First-principles data

With transition-state theory on r2SCAN+rVV10 (no better than guessing on published processes), we obtain for the initial uptake of (1,3-cyclohexadiene)(p-cymene)ruthenium with no inhibitor on bare Ru(0001) versus amorphous Al2O3 with 7.2 OH per nm² (precursor at 10 Pa) (remark: this method missed its lab check on sticking probabilities; first steps on ideal surfaces, not a film's selectivity; one patch of a glass that a learned potential made; the limits are for a further step that takes 1 s or no time; the slab has a lower form; this approach missed its lab check on selectivity; uptake on Al2O3 may be too low; uptake on Ru(0001) may be too high) a lower bound on log10(r$_{uptake}$ on Ru(0001) / r$_{uptake}$ on Al$_{2}$O$_{3}$) at 150 °C of 5.4, a lower bound on log10(r$_{uptake}$ on Ru(0001) / r$_{uptake}$ on Al$_{2}$O$_{3}$) at 250 °C of 5.7, a lower bound on log10(r$_{uptake}$ on Ru(0001) / r$_{uptake}$ on Al$_{2}$O$_{3}$) at 350 °C of 5.9, an orders of magnitude by which uptake on Ru(0001) is faster than on Al$_{2}$O$_{3}$ at 150 °C, upper limit of 15.0, an orders of magnitude by which uptake on Ru(0001) is faster than on Al$_{2}$O$_{3}$ at 250 °C, upper limit of 16.0 and an orders of magnitude by which uptake on Ru(0001) is faster than on Al$_{2}$O$_{3}$ at 350 °C, upper limit of 16.6.